Computed values

Ta2CrTiMn2 [C2/m, No. 12] by r²SCAN (remark: doubtful) → average distance from the Ti site to its 12 nearest neighbors 2.714 Å
TiAl5 [C2/m, No. 12] by r²SCAN → average distance from the Ti site to its 12 nearest neighbors 2.825 Å